Simulation summary

Within LAK on r2SCAN geometries, an O atom (bonded to 2 In and 2 Zn; 2.78 Å from the defect) at an O vacancy holding two H (charge +2; as one H on metal and a hydroxyl; the missing O was bonded to 3 In and 1 Zn; nearest metals In at 2.2 Å, In at 2.4 Å, Zn at 2.5 Å, In at 3.1 Å and In at 3.2 Å) in a-In–Ga–Zn–O with cation ratio In:Ga:Zn = 1:3:6 (remark: such values missed their lab check; a learned potential made the glass) is found to have a ¹⁷O quadrupole coupling constant (C_Q) of 2.96 MHz.